Simulation summary

non-crystalline In-Zn oxide of metal composition In:Zn = 2:1, O atom (bonded to 4 In at 2.10 to 2.61 Å), sample 8, generated by quenching, no defect introduced | LAK on r2SCAN geometries (remark: such values missed their lab check; a learned potential made the glass) | quadrupole coupling C_Q of ¹⁷O: -1.70 MHz
hafnon (hafnium(IV) silicate), Ti–H defect pair (Ti<sub>Hf</sub>–H<sub>i</sub>), lowest-energy structure taken separately for each charge | r2SCAN (remark: the pair may not be bound; the supercell may bias an open shell's anisotropy; not checked against measurements) | lowest principal value of the elastic dipole (positive if it expands the crystal) (charge -2, Fermi level at the valence band top): -2.4 eV | middle principal value of the elastic dipole (positive if it expands the crystal) (charge -2, Fermi level at the valence band top): 4.4 eV | highest principal value of the elastic dipole (positive if it expands the crystal) (charge -2, Fermi level at the valence band top): 13.8 eV
gallium mononitride (GaN), F–Fe defect pair (F<sub>N</sub>–Fe<sub>Ga</sub>), charge +2, spin 5/2, about Cs symmetry, nucleus: Ga with 4 N at 1.93 to 1.97 Å, 3.1 Å from the atom with the most spin, mean of 2 alike | DD-PBE0 on HSE06 geometries | quadrupole coupling eQVzz/h of ⁶⁹Ga: 10.8 MHz | net spin on the atom (in its Voronoi cell): 0.010 electrons
N3≡Ga• + SH near the polar-face SiO<sub>2</sub>/GaN interface, 0.7 Å deep in GaN, interface 1, Ga-face (0001) GaN/SiO<sub>2</sub> | HSE06 (remark: one site in one model; the site was built around H, so may be tight; a lower structure may be missing; the passivant also bonds to other atoms; a nearby site is lower; a lower state of another sort isn't counted; its depth differs with its charge; not checked against measurements) | binding energy (positive if bound) relative to a free SH radical (Fermi level at the VBM of GaN): 2.15 eV